First-principles data

| formula | space group | theory | remark | average volume per atom [Å³/atom] |
|---|---|---|---|---|
| KIrO2 | P63/mmc | DFT (PBEsol) | doubtful: two programs disagree under PBEsol | 12.7 |
| CsZnSb | P63/mmc | DFT (r2SCAN) | - | 36.6 |
| Zr2AgAl2 | P4/mbm | PET-OMat-S (machine-learned potential) | - | 19.3 |
| Mg3Rh2Au | Cmmm | DFT (PBEsol) | - | 15.3 |